KFeSn3O8 (Cm); r2SCAN+U; V/N: 13.2 Å³ per atom
Cl4O2OsTl2 (I4/mmm); HSE06; calculated E_g: 2.42 eV
CdFe2O5Sr (Cc); r2SCAN+U; V/N: 12.9 Å³ per atom
Mg4N2Se (R-3m); r2SCANh; calculated E_g: 1.65 eV